Simulation summary

Task: estimate the r²SCAN result for an As-for-Al substitution in wurtzite AlN in P63mc, hexagonal (net charge -2 e) (remark: such values missed their lab check).
Answer: ΔE_B(N 1s) relative to the perfect crystal (initial state, mean of 2 atoms 2.0 Å from the defect centre) -0.76 eV, defect-induced change in the 1s binding energy of one nitrogen atom 2.5 Å from the center of the defect (initial-state model, relative to the perfect crystal) -1.79 eV, defect-induced change in the 1s binding energy of one nitrogen atom 2.9 Å from the center of the defect (initial-state model, relative to the perfect crystal) -2.71 eV, defect-induced change in the 1s binding energy of one nitrogen atom 3.2 Å from the center of the defect (initial-state model, relative to the perfect crystal) -0.78 eV, defect-induced change in the 1s binding energy of one nitrogen atom 3.3 Å from the center of the defect (initial-state model, relative to the perfect crystal) -0.79 eV and ΔE_B(N 1s) relative to the perfect crystal (initial state, mean of 2 atoms 4.6 Å from the defect centre) -1.12 eV

Task: estimate the r²SCAN result for a S-for-N substitution in beta-Si3N4 (N site (3 × Si, 1.73–1.74 Å), q = -3) (remark: such values missed their lab check).
Answer: N 1s BE(defective) − BE(pristine), initial state only, 2-atom mean for the higher-valued of 2 kinds of site at 3.5 Å from the defect centre -1.35 eV and defect-induced change in the 1s binding energy of one nitrogen atom 4.0 Å from the center of the defect (initial-state model, relative to the perfect crystal) -1.22 eV

Task: estimate the r²SCAN result for a B-on-N antisite in h-BN (at the experimental lattice parameters, charge state -2) (remark: such values missed their lab check).
Answer: ΔE_B(N 1s) relative to the perfect crystal (initial state, mean of 6 atoms 2.7 Å from the defect centre) -2.02 eV and ΔE_B(N 1s) relative to the perfect crystal (initial state, mean of 3 atoms 2.8 Å from the defect centre) -2.43 eV

Task: estimate the r²SCAN result for a complex of an As-for-N substitution and an interstitial F atom in hexagonal GaN (net charge -1 e) (remark: such values missed their lab check).
Answer: defect-induced change in the 1s binding energy of one nitrogen atom 2.0 Å from the center of the defect (initial-state model, relative to the perfect crystal) -0.78 eV, ΔE_B(N 1s) relative to the perfect crystal (initial state, mean of 2 atoms 2.1 Å from the defect centre) -0.83 eV and ΔE_B(N 1s) relative to the perfect crystal (initial state, mean of 3 atoms 3.8 Å from the defect centre) -0.75 eV

Task: estimate the r²SCAN result for C on N's site next to a vacancy of O in Si2N2O in Cmc21 (charge -1) (remark: such values missed their lab check).
Answer: initial-state N 1s core-level binding energy shift relative to the pristine crystal for an atom 3.5 Å from the defect center (higher value of 2 inequivalent site types at that distance) -0.38 eV, ΔE_B(N 1s) relative to the perfect crystal (initial state, mean of 2 atoms 3.8 Å from the defect centre) -0.46 eV, defect-induced change in the 1s binding energy of one oxygen atom 3.9 Å from the center of the defect (initial-state model, relative to the perfect crystal) -0.83 eV and defect-induced change in the 1s binding energy of one oxygen atom 4.0 Å from the center of the defect (initial-state model, relative to the perfect crystal) -0.84 eV